Within optB88-vdW, Ti2PN in P4/mmm is found to have a density of states within about 0.2 eV of the Fermi level of 0.581 states/eV per atom and a mean Fermi velocity of 5.169 10⁵ m/s.
Within DFT (PBE), the strontium aluminum silicide SrAl2Si2 in P-3m1 ((0001) biaxial strain, ε = -1.5%) is found to have a density of states within about 0.2 eV of the Fermi level of 0.126 states/eV per atom, an energy relative to the unstrained cell of 4.832 meV/atom and a mean in-plane stress, positive in tension of -2.344 GPa.